Calculated properties

At the PBEsol, from the optical spectrum level, CuZnGe (F-43m) (wavelength: 633, thickness: 10) shows an intraband plasma frequency of 8.16 eV.

According to r2SCAN, α-sodium trioxovanadate(V) has a net magnetic moment μ of 0.00 Bohr magnetons per atom.

At the PBEsol+DMFT at 600 K with a fixed double counting level, ThCr2Si2-type BaNi2As2 (double counting: fixed, kelvin: 600) shows a magnetic-ion character at the poorer band edge in DMFT, set to 0 if gapless or if a wide band determines the gap of 0.0 %.

According to r2SCAN, the calcium lead oxide CaPb4O5 (No. 87) has a calculated smallest direct band-gap energy E_g,dir of 0.96 eV.

According to PBEsol against the same mixture, the thorium carbide ThC4 (No. 12) (compare: mixture) has an E(compound) − E(competing-phase mixture) in PBEsol of 45 meV/atom.

According to r2SCAN+rVV10, the potassium tin phosphide KSnP (No. 186) has a largest principal effective mass of holes of 2.54 mₑ, a splitting between the top two valence bands at the VBM of 0.85 eV, a smallest splitting between the lowest and next conduction bands near the conduction band minimum of 0.28 eV, a minimum energy spacing between the highest and second-highest valence bands near the band edge of 0.75 eV, an average effective mass of the heavier carrier of 0.50 mₑ and an electron vs. hole anisotropy contrast of 23.3.

At the HSE06 level, Ba4O3(O2) (No. 107) shows a calculated energy band gap of 3.37 eV.

At the r2SCAN level, the yttrium iridium phosphide YIrP (No. 194) shows a ΔE_f of -1.32 eV per atom.

According to r2SCAN, CaRu2Al2B (P4/mmm) has a theoretical density of 5.25 g/cm³, a formation energy ΔE_cp relative to the most competing phases of 23 meV/atom and a density of states at the Fermi level of 0.36 per eV per atom.

According to BSE on r2SCAN, GeH3Cl (Cmc21) has a Bethe-Salpeter exciton binding energy E_b of the first Cl 1s absorption peak of 3.2 eV.

According to r2SCAN with independent particles and r2SCAN's gap, KGa3 (I-4m2) has an electronic contribution to the relative permittivity at the independent-particle level of 27.05 and a polarization anisotropy of the absorption onset of 0.15 eV.

According to r2SCAN+rVV10, indium selenide chloride (No. 160) has a conduction-band density of states effective mass of 1.10 mₑ, a m*_e along the lightest axis of 0.45 mₑ, an effective electron mass m_n* in the direction of largest mass of 0.71 mₑ, a splitting between the lowest and next conduction bands at the conduction band minimum of 2.96 eV, a hole density-of-states effective mass of 4.37 mₑ and a smallest principal effective mass of holes of 0.72 mₑ.

At the r2SCAN+U level, Rb2LiCoF6 (P-3m1) (temperature: 300) shows a lattice thermal conductivity along the most conductive direction at 300 K (BTE, r2SCAN+U) of 2.43 W m-1 K-1, an orientation-averaged κ_ph at 300 K with all elements monoisotopic (Boltzmann transport, r2SCAN with a Hubbard U correction) of 1.61 W m-1 K-1, a mode-averaged phonon linewidth normalized by frequency at 300 K in r2SCAN with a Hubbard U correction of 4.3 %, a relative coherence contribution to the lattice thermal conductivity at 300 K (r2SCAN+U) of 14 %, a relative weight of four-phonon processes in the scattering of heat-conducting phonons at 300 K (r2SCAN+U Boltzmann transport) of 28 % and a phonon mean free path at 50% cumulative lattice thermal conductivity at 300 K (BTE, r2SCAN+U) of 4.9 nm.

At the r2SCAN+D4 with independent particles and HSE06's gap level, SbTeCl9 (No. 173) shows a polarization anisotropy of the absorption onset of 0.03 eV.

According to r2SCAN, the sodium tantalum niobium oxide Na2TaNbO6 (No. 146) has a r2SCAN high-frequency relative permittivity of 4.77.

At the r2SCAN level, NiRuBe2 (Fm-3m) shows a ΔE_f of -0.34 eV per atom.